{"compound": "cesium iron phosphide (CsFe2P2)", "space_group": "I4/mmm, No. 139", "method": "PBE", "maximum atomic magnetic moment μ_max [μ_B]": 0.33, "magnetization [T]": 0.00, "modulus of the electron spin polarization P(EF) [%]": 0.0, "lowest energy among non-FM spin configurations, referenced to FM [meV per magnetic atom]": -1}
{"compound": "lutetium zirconium telluride (LuZr2Te6)", "space_group": "P-31m, No. 162", "system": "(0001) surface", "method": "PBE", "vacuum work function [eV]": 5.4}